a single Cr adatom at an A step (with a square microfacet) of Pd(111) by transition-state theory on RPBE with PBEsol's prefactor (remark: the same calculation in r2SCAN+rVV10 missed its lab check on barriers; the slab's magnetism may be an artefact; only a scale, as the barrier is under 3 kT) -> terrace hopping rate per path at 25 °C 1.4e+11 s⁻¹, terrace hopping rate per path at 100 °C 2.4e+11 s⁻¹, terrace hopping rate per path at 250 °C 4.6e+11 s⁻¹, terrace hopping rate per path at 400 °C 6.5e+11 s⁻¹
single Sn atom adsorbed at the B step edge (triangular microfacet) of Ru(0001) by transition-state theory on r2SCAN+rVV10 with PBEsol's prefactor (remark: this method missed its lab check on barriers; the program warned about an electronic state; the slab's magnetism may be an artefact; only a scale, as the barrier is under 3 kT) -> terrace hopping rate per path at 400 °C 1.3e+11 s⁻¹
single Pd adatom at a square-microfacet (A-type) step on the Pt(111) surface by transition-state theory on PBEsol (remark: the same calculation in r2SCAN+rVV10 missed its lab check on barriers) -> terrace hopping rate per path at 25 °C 3.8e+08 s⁻¹, terrace hopping rate per path at 100 °C 2.1e+09 s⁻¹, terrace hopping rate per path at 250 °C 1.5e+10 s⁻¹, terrace hopping rate per path at 400 °C 4.6e+10 s⁻¹
a single Hf adatom at a B step (with a triangular microfacet) of Ir(111) by transition-state theory on r2SCAN+rVV10 (remark: this method missed its lab check on barriers; the program warned about an electronic state) -> terrace hopping rate per path at 25 °C 100000 s⁻¹, terrace hopping rate per path at 100 °C 3e+06 s⁻¹, terrace hopping rate per path at 250 °C 1.4e+08 s⁻¹, terrace hopping rate per path at 400 °C 1.2e+09 s⁻¹
a single Sb adatom at an A step (with a square microfacet) of Al(111) by transition-state theory on PBEsol with r2SCAN+rVV10's prefactor (remark: the same calculation in r2SCAN+rVV10 missed its lab check on barriers) -> terrace hopping rate per path at 25 °C 1.2e+09 s⁻¹, terrace hopping rate per path at 100 °C 5.6e+09 s⁻¹, terrace hopping rate per path at 250 °C 3e+10 s⁻¹, terrace hopping rate per path at 400 °C 7.8e+10 s⁻¹
a single W adatom at an A step (with a square microfacet) of Cu(111) by transition-state theory on r2SCAN+rVV10 (remark: this method missed its lab check on barriers; the adatom is metastable, as it's lower once it enters or rearranges the surface; only a scale, as the barrier is under 3 kT) -> terrace hopping rate per path at 25 °C 5.8e+10 s⁻¹, terrace hopping rate per path at 100 °C 1.1e+11 s⁻¹, terrace hopping rate per path at 250 °C 2.1e+11 s⁻¹, terrace hopping rate per path at 400 °C 3.1e+11 s⁻¹
single Zn atom adsorbed at the B step edge (triangular microfacet) of Au(111) by transition-state theory on r2SCAN+rVV10 (remark: this method missed its lab check on barriers; only a scale, as the barrier is under 3 kT) -> terrace hopping rate per path at 250 °C 1.3e+11 s⁻¹, terrace hopping rate per path at 400 °C 2.4e+11 s⁻¹
single Au adatom at a square-microfacet (A-type) step on the Ti(0001) surface by transition-state theory on r2SCAN+rVV10 with PBEsol's prefactor (remark: this method missed its lab check on barriers; only a scale, as the barrier is under 3 kT) -> terrace hopping rate per path at 100 °C 1e+11 s⁻¹, terrace hopping rate per path at 250 °C 2.2e+11 s⁻¹, terrace hopping rate per path at 400 °C 3.4e+11 s⁻¹
a single Fe adatom at an A step (with a square microfacet) of Os(0001) by transition-state theory on r2SCAN+rVV10 (remark: this method missed its lab check on barriers) -> terrace hopping rate per path at 25 °C 4.2e+07 s⁻¹, terrace hopping rate per path at 100 °C 4e+08 s⁻¹, terrace hopping rate per path at 250 °C 5.2e+09 s⁻¹, terrace hopping rate per path at 400 °C 2.1e+10 s⁻¹
a single Sn adatom at a B step (with a triangular microfacet) of Rh(111) by transition-state theory on RPBE with PBEsol's prefactor (remark: the same calculation in r2SCAN+rVV10 missed its lab check on barriers) -> terrace hopping rate per path at 25 °C 1.7e+10 s⁻¹, terrace hopping rate per path at 100 °C 4.3e+10 s⁻¹
single Ag adatom at a square-microfacet (A-type) step on the Re(0001) surface by transition-state theory on r2SCAN+rVV10 (remark: this method missed its lab check on barriers; only a scale, as the barrier is under 3 kT) -> terrace hopping rate per path at 250 °C 1.2e+11 s⁻¹, terrace hopping rate per path at 400 °C 2e+11 s⁻¹